1. Si(100)-2×1 with the dangling bond of every dimer atom saturated by one H, etch step H2O2(g) → H2O (near the surface, with no covalent bond to it) + O (on the site's neighbour Si and a further Si), with the surface's Si-Si and P-Si parted (the first reaction of H2O2 near the Si-Si back bond of (*Si)2(*SiH)SiH; doped with P; P in place of a subsurface Si, two bonds from the site), computational cell spanning 1.18 nm² in the surface plane: transition-state theory on RPBE//r2SCAN+rVV10 (remark: r2SCAN+rVV10 missed its lab check on barriers; a state is metallic, and so sensitive to the k-mesh; another bond may react more easily; for very heavy doping, and the dopant's effect is uncertain by about 0.1 eV) base-10 logarithm of the reaction rate in s⁻¹ per unoccupied site, starting from the gaseous reactant at 1 Torr and 25 °C -2.4, base-10 logarithm of the reaction rate in s⁻¹ per unoccupied site, starting from the gaseous reactant at 1 Torr and 250 °C 0.2, base-10 logarithm of the reaction rate in s⁻¹ per unoccupied site, starting from the gaseous reactant at 1 Torr and 600 °C 1.9
2. clean Ge(111) 2×2 surface with Ge adatoms, reaction SiH3Cl(g) → SiH3* + Cl* (dissociative adsorption; SiH3 goes to the Ge rest atom and Cl to the Ge adatom) at an adatom and the nearest rest atom (bare Ge and bare Ge), cell cross-section 1.66 nm² parallel to the surface: transition-state theory on rev-vdW-DF2//r2SCAN+rVV10 (remark: r2SCAN+rVV10 missed its lab check on barriers) log₁₀ of the rate of crossing the barrier from the gas, per free site, in s⁻¹, at p = 1 Torr and T = 300 °C 0.1, log₁₀ of the rate of crossing the barrier from the gas, per free site, in s⁻¹, at p = 1 Torr and T = 400 °C 0.3, log₁₀ of the rate of crossing the barrier from the gas, per free site, in s⁻¹, at p = 1 Torr and T = 500 °C 0.5, log10 k (s⁻¹) for barrier crossing from the adsorbed state, 300 °C 7.4, log10 k (s⁻¹) for barrier crossing from the adsorbed state, 400 °C 7.9, log10 k (s⁻¹) for barrier crossing from the adsorbed state, 500 °C 8.3
3. hydroxylated α-Al₂O₃(0001) slab carrying 15.3 bridging OH groups per square nanometre, reaction O-H* + GeH4 → O-GeH3* + H2 (first ligand exchange), calculated in a cell of 1.37 square nanometers: transition-state theory on HSE06-D3(BJ)//r2SCAN+rVV10 (remark: r2SCAN+rVV10 missed its lab check on barriers) base-10 logarithm of the forward reaction rate (s⁻¹ per vacant site) for the gaseous reactant at 1 Torr and 100 °C -21.1, base-10 logarithm of the forward reaction rate (s⁻¹ per vacant site) for the gaseous reactant at 1 Torr and 200 °C -16.3, base-10 logarithm of the forward reaction rate (s⁻¹ per vacant site) for the gaseous reactant at 1 Torr and 300 °C -13.1, base-10 logarithm of the forward reaction rate (s⁻¹ per vacant site) for the gaseous reactant at 1 Torr and 400 °C -10.8, log10 k for the surface reaction of the adsorbed reactant (k in s⁻¹, 100 °C) -16.1, log10 k for the surface reaction of the adsorbed reactant (k in s⁻¹, 200 °C) -10.5
4. pristine amorphous InGaZnO₄ surface, etch step CHF3(g) → CHF2 (on 1 O) + F (on 1 Ga), with the surface's O-Ga parted (CHF3 breaking its C-F bond), simulation cell with a 1.16 nm² cross-section parallel to the surface: transition-state theory on rev-vdW-DF2//r2SCAN+rVV10 (remark: not checked against measurements; a lower path may exist; one patch of a glass that a learned potential made) log10 of the rate per vacant site in s⁻¹ for barrier crossing from the gas phase, 1 Torr and 25 °C -20.1, log10 of the rate per vacant site in s⁻¹ for barrier crossing from the gas phase, 1 Torr and 250 °C -10.4, log10 of the rate per vacant site in s⁻¹ for barrier crossing from the gas phase, 1 Torr and 600 °C -5.0, log10 k (k in s⁻¹) at 25 °C, starting from the adsorbed state -17.7, log10 k (k in s⁻¹) at 250 °C, starting from the adsorbed state -4.6, log10 k (k in s⁻¹) at 600 °C, starting from the adsorbed state 2.5
5. hydroxylated α-cristobalite SiO₂(101) (single silanols, 4.9 OH/nm²), reaction O-GaMe2* + N2O → O-GaMe(OMe)* + N2 (oxidant's insertion; following O-H* + GaMe3 → O-GaMe2* + CH4; the grafted Ga is bonded to one O and one OH of the surface), calculated in a cell of 1.63 square nanometers: transition-state theory on HSE06-D3(BJ)//r2SCAN+rVV10 with a CCSD(T) cluster correction (remark: not checked against measurements) base-10 logarithm of the forward reaction rate (s⁻¹ per vacant site) for the gaseous reactant at 1 Torr and 100 °C -21.9, base-10 logarithm of the forward reaction rate (s⁻¹ per vacant site) for the gaseous reactant at 1 Torr and 200 °C -16.6, base-10 logarithm of the forward reaction rate (s⁻¹ per vacant site) for the gaseous reactant at 1 Torr and 300 °C -13.2, base-10 logarithm of the forward reaction rate (s⁻¹ per vacant site) for the gaseous reactant at 1 Torr and 400 °C -10.7, log10 k for the surface reaction of the adsorbed reactant (k in s⁻¹, 100 °C) -15.2, log10 k for the surface reaction of the adsorbed reactant (k in s⁻¹, 200 °C) -9.4
6. HfF4(100), ligand transfer F* + HCOOH → HCOO* + HF, which hands HCOO to a top Hf atom (originally bonded to 6 F), 1.52 nm² cell: transition-state theory on HSE06-D3(BJ)//r2SCAN+rVV10 (remark: r2SCAN+rVV10 missed its lab check on barriers; the products lie above the transition state) log10 of the rate per vacant site in s⁻¹ for barrier crossing from the gas phase, 1 Torr and 350 °C 2.2, log10 k (k in s⁻¹) at 150 °C, starting from the adsorbed state -2.1, log10 k (k in s⁻¹) at 250 °C, starting from the adsorbed state 0.7, log10 k (k in s⁻¹) at 350 °C, starting from the adsorbed state 2.6
7. α-AlF3(11-20), ligand transfer F* + HI → I* + HF, which hands I to a top Al atom (originally bonded to 5 F), 1.39 nm² cell: transition-state theory on ωB97M-V//r2SCAN+rVV10 (remark: r2SCAN+rVV10 missed its lab check on barriers; the products lie above the transition state) log10 of the rate per vacant site in s⁻¹ for barrier crossing from the gas phase, 1 Torr and 150 °C 1.9, log10 of the rate per vacant site in s⁻¹ for barrier crossing from the gas phase, 1 Torr and 250 °C 1.9, log10 of the rate per vacant site in s⁻¹ for barrier crossing from the gas phase, 1 Torr and 350 °C 2.0, log10 k (k in s⁻¹) at 150 °C, starting from the adsorbed state 5.8, log10 k (k in s⁻¹) at 250 °C, starting from the adsorbed state 7.0, log10 k (k in s⁻¹) at 350 °C, starting from the adsorbed state 7.9
8. bare In₀.₅Ga₀.₅As(110) surface, reaction AsH3(g) → AsH2* + H* (dissociative adsorption; AsH2 goes to the Ga atom and H to the As atom) at two bonded surface atoms (bare Ga and bare As), cell cross-section 1.46 nm² parallel to the surface: transition-state theory on HSE06-D3(BJ)//r2SCAN+rVV10 (remark: r2SCAN+rVV10 missed its lab check on barriers; one random arrangement of the alloy) log₁₀ of the rate of crossing the barrier from the gas, per free site, in s⁻¹, at p = 1 Torr and T = 400 °C -0.4, log₁₀ of the rate of crossing the barrier from the gas, per free site, in s⁻¹, at p = 1 Torr and T = 550 °C 0.3, log₁₀ of the rate of crossing the barrier from the gas, per free site, in s⁻¹, at p = 1 Torr and T = 700 °C 0.8, log10 k (s⁻¹) for barrier crossing from the adsorbed state, 400 °C 4.3, log10 k (s⁻¹) for barrier crossing from the adsorbed state, 550 °C 5.8, log10 k (s⁻¹) for barrier crossing from the adsorbed state, 700 °C 6.9
9. clean m-HfO₂(001), etch step PF3(g) → F (on 2 Hf) + PF2 (on 1 Hf and 1 O), with the surface's Hf-O parted (PF3 breaking its P-F bond), simulation cell with a 1.06 nm² cross-section parallel to the surface: transition-state theory on RPBE//r2SCAN+rVV10 (remark: not checked against measurements; the surface is metastable, as it has a lower form) log10 of the rate per vacant site in s⁻¹ for barrier crossing from the gas phase, 1 Torr and 600 °C -1.2
10. Ge(001)-2x1:H, reaction GaCl3(g) + H* → GaCl2* + HCl(g) (exchange with a surface group; the two bonds swap partners) at a surface Sn atom next to Ge, cell cross-section 2.56 nm² parallel to the surface: transition-state theory on rev-vdW-DF2//r2SCAN+rVV10 (remark: not checked against measurements) log₁₀ of the rate of crossing the barrier from the gas, per free site, in s⁻¹, at p = 1 Torr and T = 300 °C 0.9, log₁₀ of the rate of crossing the barrier from the gas, per free site, in s⁻¹, at p = 1 Torr and T = 400 °C 1.1, log₁₀ of the rate of crossing the barrier from the gas, per free site, in s⁻¹, at p = 1 Torr and T = 500 °C 1.2, log10 k (s⁻¹) for barrier crossing from the adsorbed state, 300 °C 5.7, log10 k (s⁻¹) for barrier crossing from the adsorbed state, 400 °C 6.8, log10 k (s⁻¹) for barrier crossing from the adsorbed state, 500 °C 7.7
11. (111)A-oriented GaAs with a clean 2×2 surface, reaction H2S(g) → SH* + H* (dissociative adsorption; SH goes to the Ga atom and H to the As atom) at two bonded surface atoms (bare Ga and bare As), cell cross-section 1.66 nm² parallel to the surface: transition-state theory on ωB97M-V//r2SCAN+rVV10 (remark: r2SCAN+rVV10 missed its lab check on barriers) log₁₀ of the rate of crossing the barrier from the gas, per free site, in s⁻¹, at p = 1 Torr and T = 400 °C -1.6, log₁₀ of the rate of crossing the barrier from the gas, per free site, in s⁻¹, at p = 1 Torr and T = 550 °C -0.8, log₁₀ of the rate of crossing the barrier from the gas, per free site, in s⁻¹, at p = 1 Torr and T = 700 °C -0.3, log10 k (s⁻¹) for barrier crossing from the adsorbed state, 400 °C 5.4, log10 k (s⁻¹) for barrier crossing from the adsorbed state, 550 °C 6.5, log10 k (s⁻¹) for barrier crossing from the adsorbed state, 700 °C 7.4
12. β-Si3N4(0001) with 6.0 NH2 and 6.0 NH per nm², etch step (*N)2(*NH)HfF + HF(g) → (*N)2HfF2···*NH2 (HF adding across the Hf-N back bond (to *NH); Hf in place of the reacting Si atom; the site also has a dative bond to *NH), 1.50 nm² cell: transition-state theory on RPBE//r2SCAN+rVV10 (remark: r2SCAN+rVV10 missed its lab check on barriers) base-10 logarithm of the reaction rate in s⁻¹ per unoccupied site, starting from the gaseous reactant at 1 Torr and 250 °C -0.6, base-10 logarithm of the reaction rate in s⁻¹ per unoccupied site, starting from the gaseous reactant at 1 Torr and 600 °C 0.9, log₁₀ of the surface reaction rate constant k (s⁻¹) from the adsorbed state at 25 °C 0.0, log₁₀ of the surface reaction rate constant k (s⁻¹) from the adsorbed state at 250 °C 5.7, log₁₀ of the surface reaction rate constant k (s⁻¹) from the adsorbed state at 600 °C 8.8
13. bare Ni(100), etch step CF4(g) → CF3 (on 3 Ni) + F (on 2 Ni) (CF4 breaking its C-F bond), 0.96 nm² cell: transition-state theory on RPBE//r2SCAN+rVV10 (remark: not checked against measurements) log10 of the rate per vacant site in s⁻¹ for barrier crossing from the gas phase, 1 Torr and 25 °C -26.8, log10 of the rate per vacant site in s⁻¹ for barrier crossing from the gas phase, 1 Torr and 250 °C -13.6, log10 of the rate per vacant site in s⁻¹ for barrier crossing from the gas phase, 1 Torr and 600 °C -6.4
14. H-terminated 3C-SiC(001)-(2×1), reaction SiHCl(g) + H* → SiH2Cl* (insertion in a surface bond) at a surface Si atom, cell cross-section 1.52 nm² parallel to the surface: transition-state theory on RPBE//r2SCAN+rVV10 (remark: not checked against measurements) log₁₀ of the rate of crossing the barrier from the gas, per free site, in s⁻¹, at p = 1 Torr and T = 1100 °C 1.3, log₁₀ of the rate of crossing the barrier from the gas, per free site, in s⁻¹, at p = 1 Torr and T = 1350 °C 1.5, log₁₀ of the rate of crossing the barrier from the gas, per free site, in s⁻¹, at p = 1 Torr and T = 1600 °C 1.6
15. bixbyite-structure In₂O₃(111) fluorinated to 3.4 F per nm², ligand transfer F* + Zn(CH3)2 → CH3* + ZnF(CH3), which hands CH3 to a top In atom (originally bonded to 3 O and 3 F), simulation cell with a 1.78 nm² cross-section parallel to the surface: transition-state theory on ωB97M-V//r2SCAN+rVV10 (remark: r2SCAN+rVV10 missed its lab check on barriers; a higher saddle may lie on the way; the barrier may be largely the molecule's release from another site; the products lie above the transition state) log10 of the rate per vacant site in s⁻¹ for barrier crossing from the gas phase, 1 Torr and 150 °C -2.6, log10 of the rate per vacant site in s⁻¹ for barrier crossing from the gas phase, 1 Torr and 250 °C -1.9, log10 of the rate per vacant site in s⁻¹ for barrier crossing from the gas phase, 1 Torr and 350 °C -1.4
16. GaN(101̄0) with each surface Ga terminated by one F and each surface N by one H, etch step *GaF + HCl(g) → *GaF-Cl + H (on 1 N) (HCl splitting its H-Cl bond), computational cell spanning 0.99 nm² in the surface plane: transition-state theory on HSE06-D3(BJ)//r2SCAN+rVV10 (remark: not checked against measurements) base-10 logarithm of the reaction rate in s⁻¹ per unoccupied site, starting from the gaseous reactant at 1 Torr and 25 °C -33.9, base-10 logarithm of the reaction rate in s⁻¹ per unoccupied site, starting from the gaseous reactant at 1 Torr and 250 °C -18.4, base-10 logarithm of the reaction rate in s⁻¹ per unoccupied site, starting from the gaseous reactant at 1 Torr and 600 °C -9.9, log₁₀ of the surface reaction rate constant k (s⁻¹) from the adsorbed state at 25 °C -32.0, log₁₀ of the surface reaction rate constant k (s⁻¹) from the adsorbed state at 250 °C -13.4, log₁₀ of the surface reaction rate constant k (s⁻¹) from the adsorbed state at 600 °C -3.5